r²SCAN+rVV10 predicts that BaN in C2/m has a r.m.s. amplitude of vibration of barium parallel to the a axis at 298 K of 0.101 Å, a √⟨u_b²⟩ of Ba at 298 K of 0.108 Å, a 298 K rms displacement ⟨u_c²⟩^(1/2) of barium atoms of 0.109 Å, a r.m.s. amplitude of vibration of nitrogen parallel to the a axis at 298 K of 0.119 Å, a √⟨u_b²⟩ of N at 298 K of 0.123 Å and a 298 K rms displacement ⟨u_c²⟩^(1/2) of nitrogen atoms of 0.131 Å.